{"formula": "melt-quenched amorphous InGaZnO4 (quench rate 3 K/ps)", "case": "Zn atom (bonded to 4 O; 2.41 Å from the defect) at an O vacancy holding two H (charge +2; as one H on metal and a hydroxyl; the missing O was bonded to 3 Ga; nearest metals Ga at 1.6 Å, Ga at 2.1 Å, Ga at 2.7 Å, Ga at 2.9 Å and In at 3.4 Å)", "xc": "r2SCAN meta-GGA", "remark": "not checked against measurements; a learned potential made the glass; includes a lasting rearrangement of the glass; without the cell's charged background, about 0.2 eV higher per unit of positive charge; with the core hole its sign may differ", "initial-state zinc 1s core-electron binding energy minus its mean value in the film without defects [eV]": 0.40, "initial-state chemical shift of the Zn 1s XPS binding energy from the same atom's defect-free value [eV]": 0.28}